Calculated properties

crystal	symmetry	functional	VB1–VB2 splitting [eV]
Y$_{3}$Li$_{4}$SbS$_{8}$	R$\bar{3}$m	DFT-r2SCAN	1.19
Ce(PO4)Cl	C2/m	DFT-r2SCAN	0.13